Calculated properties

We ran r²SCAN on TiNi₂Cu [I4/mmm] and found that its ΔHf is -0.34 eV/atom. We ran r²SCAN on YbFe₆Ge₆ [P6/mmm] and found that its ΔHf is -0.20 eV/atom. We ran r²SCAN on ScTiNi₂Sn₂ [R3m] and found that its ΔHf is -0.61 eV/atom. When HfFe₃P₂ [C2/m] is calculated with r²SCAN, the ΔHf is -0.64 eV/atom.